First-principles data

CdI2-type TiCl2 (P-3m1)
functional: r2SCAN+U+rVV10
rms vibrational amplitude of titanium in the c direction at 298 K: 0.130 Å
r.m.s. amplitude of thermal vibration of Ti transverse to the c-axis at T = 298 K: 0.106 Å
rms vibrational amplitude of chlorine in the c direction at 298 K: 0.118 Å
r.m.s. amplitude of thermal vibration of Cl transverse to the c-axis at T = 298 K: 0.117 Å

VIn2Te4 (No. 164)
functional: r2SCAN+rVV10
rms vibrational amplitude of indium in the c direction at 298 K: 0.119 Å
r.m.s. amplitude of thermal vibration of In transverse to the c-axis at T = 298 K: 0.134 Å
rms vibrational amplitude of vanadium in the c direction at 298 K: 0.111 Å
r.m.s. amplitude of thermal vibration of V transverse to the c-axis at T = 298 K: 0.108 Å
rms vibrational amplitude of tellurium in the c direction at 298 K: 0.121 Å
r.m.s. amplitude of thermal vibration of Te transverse to the c-axis at T = 298 K: 0.118 Å

Bi2YO4Cl (No. 123)
functional: r2SCAN meta-GGA
rms vibrational amplitude of chlorine in the c direction at 298 K: 0.137 Å
r.m.s. amplitude of thermal vibration of Cl transverse to the c-axis at T = 298 K: 0.129 Å

WTa3 (No. 71)
functional: r2SCAN meta-GGA
u_rms(Ta) along a at 298 K: 0.062 Å
b-axis RMS displacement of Ta at 298 K: 0.057 Å
rms vibrational amplitude of tantalum in the c direction at 298 K: 0.057 Å
u_rms(W) along a at 298 K: 0.057 Å
b-axis RMS displacement of W at 298 K: 0.055 Å
rms vibrational amplitude of tungsten in the c direction at 298 K: 0.054 Å

Ga4V2Sc (No. 139)
functional: r2SCAN meta-GGA
rms vibrational amplitude of scandium in the c direction at 298 K: 0.092 Å
r.m.s. amplitude of thermal vibration of Sc transverse to the c-axis at T = 298 K: 0.081 Å
rms vibrational amplitude of vanadium in the c direction at 298 K: 0.063 Å
r.m.s. amplitude of thermal vibration of V transverse to the c-axis at T = 298 K: 0.065 Å
rms vibrational amplitude of gallium in the c direction at 298 K: 0.087 Å
r.m.s. amplitude of thermal vibration of Ga transverse to the c-axis at T = 298 K: 0.073 Å

8H-barium manganite
functional: r2SCAN+U
rms vibrational amplitude of barium in the c direction at 298 K: 0.111 Å
r.m.s. amplitude of thermal vibration of Ba transverse to the c-axis at T = 298 K: 0.077 Å
rms vibrational amplitude of manganese in the c direction at 298 K: 0.058 Å
r.m.s. amplitude of thermal vibration of Mn transverse to the c-axis at T = 298 K: 0.062 Å
rms vibrational amplitude of oxygen in the c direction at 298 K: 0.080 Å
r.m.s. amplitude of thermal vibration of O transverse to the c-axis at T = 298 K: 0.081 Å

CuNa2F4 (No. 14)
functional: r2SCAN meta-GGA
u_rms(Na) along a at 298 K: 0.114 Å
b-axis RMS displacement of Na at 298 K: 0.133 Å
rms vibrational amplitude of sodium in the c direction at 298 K: 0.107 Å
u_rms(Cu) along a at 298 K: 0.094 Å
b-axis RMS displacement of Cu at 298 K: 0.091 Å
rms vibrational amplitude of copper in the c direction at 298 K: 0.098 Å

ErCu3O8Se2Cl francisite
functional: r2SCAN meta-GGA
u_rms(Er) along a at 298 K: 0.076 Å
b-axis RMS displacement of Er at 298 K: 0.075 Å
rms vibrational amplitude of erbium in the c direction at 298 K: 0.078 Å
u_rms(Cu) along a at 298 K: 0.112 Å
b-axis RMS displacement of Cu at 298 K: 0.106 Å
rms vibrational amplitude of copper in the c direction at 298 K: 0.087 Å

CoGa2O4 (Imma)
functional: r2SCAN+U
u_rms(O) along a at 298 K: 0.069 Å
b-axis RMS displacement of O at 298 K: 0.067 Å
rms vibrational amplitude of oxygen in the c direction at 298 K: 0.067 Å

Gd2BaSe4 (No. 62)
functional: r2SCAN+rVV10
u_rms(Se) along a at 298 K: 0.099 Å
b-axis RMS displacement of Se at 298 K: 0.091 Å
rms vibrational amplitude of selenium in the c direction at 298 K: 0.098 Å

C2H12ClNNa2O8P2 (No. 11)
functional: r2SCAN+rVV10
u_rms(Cl) along a at 298 K: 0.117 Å
b-axis RMS displacement of Cl at 298 K: 0.137 Å
rms vibrational amplitude of chlorine in the c direction at 298 K: 0.164 Å

Cu2BaSi2O7 (No. 62)
functional: r2SCAN meta-GGA
u_rms(Ba) along a at 298 K: 0.089 Å
b-axis RMS displacement of Ba at 298 K: 0.102 Å
rms vibrational amplitude of barium in the c direction at 298 K: 0.092 Å
u_rms(Cu) along a at 298 K: 0.091 Å
b-axis RMS displacement of Cu at 298 K: 0.071 Å
rms vibrational amplitude of copper in the c direction at 298 K: 0.078 Å